Simulation summary

bare Mo(110) surface, C atom (bonded to H, 2 C and Ru; one of 4 alike) of intact adsorbed tricarbonyl(1,3-cyclohexadiene)ruthenium, coverage 0.89 per nm² | r2SCAN ΔSCF on r2SCAN+rVV10 geometries (remark: not checked against measurements; a charge-transfer final state, so the main line may lie higher) | core-level C 1s binding-energy shift (relative to C bonded to H, 2 C and Ru in gaseous Ru(chd)(CO)3, 1.43, 1.51 and 2.22 Å from its heavy neighbours, after adding the adsorbate-free surface's work function): -1.48 eV | final-state (screening) part of the C 1s shift (relative to C bonded to H, 2 C and Ru in gaseous Ru(chd)(CO)3, 1.43, 1.51 and 2.22 Å from its heavy neighbours, after adding the adsorbate-free surface's work function): -2.11 eV
gas-phase ligand exchange Ru(EtCp)(dmpd) + Al(CH3)3 → Ru(EtCp)(CH3) + Al(dmpd)(CH3)2, dmpd: 2,4-dimethylpentadienyl | r2SCAN-D4//ωB97X-D3(BJ) (remark: not checked against measurements) | transition-state enthalpy at 298 K (relative to the separated reactants, singlet path, step 1 of 2): 60.6 kJ/mol
bare TiN(100), MoF6 adsorbed on a full inhibitor layer of butanal (bound by butanal → C4H7O* + ½ H2; 5.6 per nm²), less one molecule per cell,, 1.78 nm² cell | rev-vdW-DF2//r2SCAN+rVV10 (remark: not checked against measurements) | molecular adsorption energy (negative if bound): -2.74 eV
t-Hf0.5Zr0.5O2 (100) slab in vacuum (P42/nmc, 8 cation layers), indexed on a 3.6 × 3.6 × 5.2 Å cell, Hf and Zr in alternate planes, at -1.5% biaxial strain, bare | r2SCAN+rVV10 (remark: not checked against measurements; the film left that phase as it relaxed, and what it became depends on the search) | excess energy per surface area (mean of both faces, relative to the equally strained crystal): 1.614 J/m² | energy relative to the bulk monoclinic (P21/c) phase without strain: 562.8 meV per cation | magnitude of the difference between its faces' vacuum levels: 0.00 eV
pristine W(110), reaction acetone → C3H5O* + H* (by C-H scission), 1.13 nm² cell, gas at 10 Pa | transition-state theory on optB88-vdW//r2SCAN+rVV10 (remark: r2SCAN+rVV10 missed its lab check on sticking probabilities; the adsorbed molecule has a nearly broken bond) | Arrhenius activation energy of the reaction from the adsorbed state (250 °C): 0.48 eV | log10 of the rate constant of the reaction from the adsorbed state in s⁻¹ (250 °C): 8.6
NH2/NH-terminated β-Si3N4(0001) (6.0 NH2 nm⁻², 6.0 NH nm⁻²), band of the antisymmetric Si-N stretch of NH bonded to two Si (one mode per cell) at the reacting site after the step N-H* + SiH2I2 → N-SiH2I* + HI, 1.5 nm² cell | r2SCAN+rVV10 (remark: the product may have lower forms) | mean length of the stretching bonds: 1.698 Å | Cartesian force constant between the bond's two atoms (along the bond): 23.0 eV/Å² | share of the named motion in the band: 67 %
second TS in the aqueous Al-O bond-breaking reaction between HF and the Al(OH)F(H2O)-OAl(OH)2(H2O) cluster model of Al2O3, 3 further explicit waters, etchant at 1 mol/L, a path on which the metal first binds the new group; at this point: Al-O breaks | ωB97M-V/SMD//B3LYP-D4 | Al-O Wiberg bond order (bond to the leaving group): 0.09 | intrinsic atomic orbital charge on the central Al: 1.56 e | intrinsic atomic orbital charge on the leaving O: -0.90 e
IrLiB in Fddd, No. 70, r2SCAN structure, axes a < b < c | r2SCAN+SOC + Boltzmann transport with a constant mean free path (remark: not checked against measurements) | transverse orbital magnetoresistance Δρ/ρ (averaged over three axes, with field times mean free path at 100 T nm): 1.1 % | transverse orbital magnetoresistance Δρ/ρ (averaged over three axes, with field times mean free path at 1000 T nm): 47 % | longitudinal orbital magnetoresistance Δρ/ρ (averaged over three axes, with field times mean free path at 100 T nm): 0.28 % | longitudinal orbital magnetoresistance Δρ/ρ (averaged over three axes, with field times mean free path at 1000 T nm): 6.0 %
amorphous Al2O3 with 7.2×10¹⁴ OH/cm², reaction [C5H7O2]* + MoCp2H2 → H* + [C5H7O2]MoH(C5H5)2 (MoCp2H2 = bis(cyclopentadienyl)dihydridomolybdenum) at a full inhibitor layer of acetylacetone (enol) (bound by Hacac + OH* → C5H7O2* + H2O; 3.6 per nm²), 1.11 nm² cell, gas at 10 Pa | transition-state theory on rev-vdW-DF2//r2SCAN+rVV10 (remark: not checked against measurements; from a constrained structure, not a true saddle; one patch of a glass that a learned potential made; the final products' energy is unknown; the slab has a lower form; with estimated vibrations) | log10 of the net rate per site in s⁻¹, ignoring competing reactions (150 °C): -98.8 | log10 of the net rate per site in s⁻¹, ignoring competing reactions (250 °C): -80.1 | log10 of the net rate per site in s⁻¹, ignoring competing reactions (350 °C): -67.3
P21/c ZrO2 with 6.25% of the cations replaced by Ge, stress-free, one quasi-random Zr30Ge2O64 cell | GGA-PBEsol (remark: not checked against measurements) | energy relative to the polar Pca21 phase: -45.9 meV per formula unit
Si-O bond scission in Si(CH3)3-OSiH3 (low-k OSG cluster model) by aqueous HF in the presence of HCl, 3 further explicit waters, etchant at 1 mol/L, its parts already together, direct path with no adduct | r2SCAN-D4/SMD//B3LYP-D4 (remark: this method missed its lab check; the change with temperature is unreliable) | log10 of the Eyring rate per bond in s⁻¹ (80 °C, 1 mol/L of preassociated etchant): -1.4
the aqueous equilibrium [Ag(HSO4)(H2O)3] ⇌ [Ag(SO4)(H2O)3]⁻ + H⁺, ligand, in any protonation state: sulfate | LC-ωPBE-D3(BJ)/SMD//B3LYP-D4 with no outer waters and a literature proton hydration energy (remark: the same calculation in ωB97M-V/SMD missed its lab check; the method's mean absolute error on like measurements is 4.1 log units; a structure keeps a stray imaginary mode) | pKa at 25 °C: 3.1
reaction Ru(acac)2* + O* → Ru(acac)* + CH3C(O)2CHC(CH3)O* on Ru(0001), acac: acetylacetonate | harmonic transition-state theory on optB88-vdW//rev-vdW-DF2 (remark: the same calculation in rev-vdW-DF2 missed its lab check on barriers; only an estimate, as no saddle converged) | log10 of the forward rate constant in s⁻¹ (200 °C, per site at unit coverages): -12.5 | log10 of the forward rate constant in s⁻¹ (300 °C, per site at unit coverages): -7.3 | log10 of the forward rate constant in s⁻¹ (400 °C, per site at unit coverages): -3.6 | log10 of the backward rate constant in s⁻¹ (300 °C, per site at unit coverages): 1.6
amorphous InGaZnO4, O atom (bonded to 2 In and 2 Ga at 1.98 to 2.22 Å), defect-free, quenched sample 4 | LAK on r2SCAN geometries (remark: such values missed their lab check; a learned potential made the glass; the sign means little, as η is near 1) | quadrupole coupling C_Q of ¹⁷O: -1.21 MHz
gas-phase reaction Zn(OEt)2 → Zn(OEt) + OEt | a collision-limit estimate on CCSD(T)//PBE0-D3(BJ) (remark: not checked against measurements) | log10 of an upper bound on the high-pressure rate constant in s⁻¹ (200 °C): -20.6 | log10 of an upper bound on the high-pressure rate constant in s⁻¹ (300 °C): -13.4 | log10 of an upper bound on the high-pressure rate constant in s⁻¹ (400 °C): -8.4
SiCl4 on clean Nb(110), coverage 0.81 per nm², intact | r2SCAN+rVV10 (remark: at best metastable, as a reacted form is lower in r2SCAN+rVV10) | shortest bond from adsorbate Cl to surface Nb: 2.87 Å | largest change in Si-Cl bond length on adsorption: 0.022 Å
the reaction Si2Cl6* → SiCl2SiCl3* + Cl* on Co/Si-terminated CoSi(100) | harmonic transition-state theory on r2SCAN+rVV10//rev-vdW-DF2 (remark: the same calculation in rev-vdW-DF2 missed its lab check on barriers; the slab's lower magnetic state isn't used) | log10 of the forward rate constant in s⁻¹ (200 °C): 10.7 | log10 of the forward rate constant in s⁻¹ (300 °C): 11.1 | log10 of the forward rate constant in s⁻¹ (400 °C): 11.4 | log10 of the reaction probability per collision from the gas (300 °C): 0.0
wurtzite GaN, B on the N site, charge +4, B relaxed off the site, like an interstitial beside a vacancy | r²SCAN | distance from B to N (the 3 nearest N among the neighbors of B and of its starting site): 1.49 Å | distance from B to Ga (the 3 nearest Ga among the neighbors of B and of its starting site): 2.27 Å | distance from B to Ga (the 4th to 5th nearest Ga among the neighbors of B and of its starting site): 2.66 Å | distance from B to Ga (the 6th nearest Ga among the neighbors of B and of its starting site): 4.15 Å | distance from B to Ga (the 7th nearest Ga among the neighbors of B and of its starting site): 4.92 Å
intermediate in the aqueous cleavage of the B-O bond of [B(OH)F2-OSiH3]⁻ (a cluster model of borosilicate glass) by HF2⁻, 3 further explicit waters, etchant at 1 mol/L, dissociative path; at this point: with the bond broken and nothing in its place | ωB97M-V/SMD//B3LYP-D4 (remark: continuum solvation is poor at so high a charge) | intrinsic atomic orbital charge on the central B: 1.12 e | intrinsic atomic orbital charge on the leaving O: -0.93 e
oxygen vacancy in amorphous In–Ga–Zn–O (In:Ga:Zn = 2:1:1), 171-atom sample no. 5, Fermi level at the conduction band minimum, against ½O2 | HSE (remark: a learned potential made the glass; not checked against measurements) | formation energy at the most stable site (charge 0): 1.78 eV
single gas-phase pair of neutral Ar and Co atoms, lowest electronic state found, head-on collision, by centre-of-mass energy | scalar-relativistic r2SCAN (remark: not checked against measurements; r2SCAN's free Co atom has a configuration that isn't the lowest in CCSD(T)) | distance of closest approach (at 1 eV): 1.959 Å | distance of closest approach (at 3 eV): 1.708 Å | distance of closest approach (at 10 eV): 1.431 Å | distance of closest approach (at 30 eV): 1.181 Å | distance of closest approach (at 100 eV): 0.900 Å
dissociation of adsorbed Al(C2H5)Cl2 into adsorbed Al(C2H5)Cl and Cl on the Al/Co-terminated CoAl(110) surface | r2SCAN+rVV10//rev-vdW-DF2 (remark: the same calculation in rev-vdW-DF2 missed its lab check; the saddle is mainly another motion than the bond's breaking; the slab's lower magnetic state isn't used; the top lies below the separated reactants or products) | activation barrier from the adsorbed reactant: -0.03 eV | energy of the transition state relative to the gas-phase reactant: -2.02 eV
α-quartz SiO2(0001) with 9.7 geminal silanols per nm², ordered monolayer of the aminosilane C16H37NSi (O-H* + R-SiMe2(NMe2) → O-SiMe2R* + HNMe2, R = dodecyl), 1.95 molecules per nm², 2 per cell | BEEF-vdW on rev-vdW-DF2 geometries (remark: not checked against measurements) | reaction energy per molecule (from the uncoated surface and the gas, negative if favourable): -1.31 eV
isolated fluorine adatom on an unsupported 2H-MoSe2 monolayer | HSE (remark: such sites, shapes and spins missed their lab check) | height of the F atom above the sheet's outer atomic plane (charge 0): 1.73 Å | Bader charge of the F atom (charge 0): -0.61 e | net spin moment (charge -1): 0.0 μB | distance from the F atom to its nearest neighbour, Se (charge -1): 2.52 Å | height of the F atom above the sheet's outer atomic plane (charge -1): 1.70 Å | Bader charge of the F atom (charge -1): -0.78 e